First-principles data

Q: What does r2SCAN+rVV10 give for an unsupported ZnO(100) film (NaCl structure, Fm-3m, 8 cation layers) (2 adsorbed H2O per face in a 2×2 cell (36 Å²)) (remark: not checked against measurements)?
A: The expansion (+) or contraction (−) of the 1–2 cation layer spacing relative to bulk (numbering starts at the outermost layer, both faces averaged) is -0.1 %, the expansion (+) or contraction (−) of the 2–3 cation layer spacing relative to bulk (numbering starts at the outermost layer, both faces averaged) is 0.2 %, the expansion (+) or contraction (−) of the 3–4 cation layer spacing relative to bulk (numbering starts at the outermost layer, both faces averaged) is -0.2 % and the expansion (+) or contraction (−) of the 4–5 cation layer spacing relative to bulk (numbering starts at the outermost layer, both faces averaged) is -0.1 %.

Task: estimate the r2SCAN+rVV10 result for a free-standing (110) film of 10 cation layers cut from rock salt (Fm-3m) GaN (2×2 cell, with 5 H2O taken up on each face per 50 Å² cell) (remark: not checked against measurements).
Answer: expansion (+) or contraction (−) of the 1–2 cation layer spacing relative to bulk (numbering starts at the outermost layer, both faces averaged) 31.4 %, expansion (+) or contraction (−) of the 2–3 cation layer spacing relative to bulk (numbering starts at the outermost layer, both faces averaged) 3.2 %, expansion (+) or contraction (−) of the 3–4 cation layer spacing relative to bulk (numbering starts at the outermost layer, both faces averaged) -0.9 %, expansion (+) or contraction (−) of the 4–5 cation layer spacing relative to bulk (numbering starts at the outermost layer, both faces averaged) 0.3 % and expansion (+) or contraction (−) of the 5–6 cation layer spacing relative to bulk (numbering starts at the outermost layer, both faces averaged) -0.5 %

Q: What does r2SCAN+rVV10 give for a free-standing (11-20) film of 12 cation layers cut from hexagonal (P-3m1) La2O3 (bare slab, Miller indices for a 3.9 × 3.9 × 6.1 Å cell) (remark: this method missed its lab check)?
A: The expansion (+) or contraction (−) of the 1–2 cation layer spacing relative to bulk (numbering starts at the outermost layer, both faces averaged) is -5.3 %, the expansion (+) or contraction (−) of the 2–3 cation layer spacing relative to bulk (numbering starts at the outermost layer, both faces averaged) is 2.5 %, the expansion (+) or contraction (−) of the 3–4 cation layer spacing relative to bulk (numbering starts at the outermost layer, both faces averaged) is -0.5 %, the expansion (+) or contraction (−) of the 4–5 cation layer spacing relative to bulk (numbering starts at the outermost layer, both faces averaged) is 0.3 %, the expansion (+) or contraction (−) of the 5–6 cation layer spacing relative to bulk (numbering starts at the outermost layer, both faces averaged) is -0.2 % and the expansion (+) or contraction (−) of the 6–7 cation layer spacing relative to bulk (numbering starts at the outermost layer, both faces averaged) is 0.1 %.

Task: estimate the r2SCAN+rVV10 result for a substrate-free film of 4 cation layers cut parallel to (110) from crystalline GeO2 of the α-PbO2 structure type (Pbcn) (H2O adsorbed on both surfaces at 2 per 33 Å² each, indexed to lattice parameters 4.3, 5.3 and 4.8 Å) (remark: not checked against measurements).
Answer: expansion (+) or contraction (−) of the 1–2 cation layer spacing relative to bulk (numbering starts at the outermost layer, both faces averaged) 0.1 % and expansion (+) or contraction (−) of the 2–3 cation layer spacing relative to bulk (numbering starts at the outermost layer, both faces averaged) 0.0 %